Calculated properties

Pt$_{2}$AgAu$_{5}$ in I4/mmm; PET-OMAD-S (machine-learned potential); transverse speed of sound in a polycrystal 1.314 km/s; elastic Debye temperature 175.0 K
In$_{5}$P$_{3}$AsSb in Cm; PET-MAD-S 1.6 (machine-learned potential) (remark: without LO-TO splitting); highest zone-center phonon frequency 321 cm⁻¹
Cs2WO2F4 in C2/m; r²SCAN; mean electronic relative permittivity 2.598; long-wavelength refractive index (mean over directions) 1.612
NaInTe$_{2}$ in P$\bar{3}$m1; GGA-PBEsol; formation energy -0.5 eV per atom